First-principles data

1. Al2 P4 Si1 Zn1 in #121: r²SCAN+rVV10 calculated electronic band gap 1.69 eV
2. Ba4 O10 Ti3 in #42: r2SCAN magnetic moment per atom 0.00 μB/atom
3. Sr4Mg3Hg in Im-3m: r²SCAN, for the best-conducting or the mean polarisation energy of the lowest-lying plasmon mode for the most conducting or the mean polarization 8.58 eV
4. Rh2MnAl in Fm-3m: r2SCAN site magnetic moment (max.) 3.88 Bohr magnetons, net magnetization 0.00 T, magnitude of the spin polarization at the Fermi level 0.0 %, energy gain of the FM state over the most stable alternative spin configuration -20 meV per magnetic atom